First-principles data

PET-OMat-S (machine-learned potential) run on Fe8Mo [I4/mmm, #139], with the lattice vectors of MoCr8 (remark: without LO-TO splitting) finished: top zone-centre optical mode = 286 cm-1